SSeZr, Sb(S) center in a sheet, 1 in 12 / LDA (remark: doubtful: it includes the strain energy of another functional's geometry) / substitution energy E_sub 3.10 eV
HfMg₄N₄ (P4̄3m, cubic), O(N) center, 1 in 16 / MACE-MPA-0 (machine-learned potential) / substitution energy E_sub -2.73 eV